| Compound | Symmetry | Case | Method | Result |
|---|---|---|---|---|
| NiGa2TeO6 | C2/c | temperature: 300 K | r²SCAN+U | κ_ph ∥ a 6.6 W m⁻¹ K⁻¹; κ_L along b 6.3 W m⁻¹ K⁻¹; lattice thermal conductivity along the c axis 10 W m⁻¹ K⁻¹ |
| CaLaNS | R3m | holes | r²SCAN with spin–orbit coupling | thermopower S with 1e+18 carriers/cm³ at 900 K 882 μV/K; thermopower S with 1e+19 carriers/cm³ at 900 K 683 μV/K; thermopower S with 1e+20 carriers/cm³ at 900 K 485 μV/K; thermopower S with 1e+21 carriers/cm³ at 900 K 288 μV/K |